Computed values

crystal	system	functional	remark	total energy minus that of the polar form [meV per 4-atom cell]
Janus monolayer Sn2SSe of SnS type with Sn–S in the top sublayer and Sn–Se in the bottom sublayer	in a form that is relaxed from a start with the two planes slid opposite ways, and the metals close together between the chalcogens, on the polar form's lattice	LDA	not checked against measurements	331.81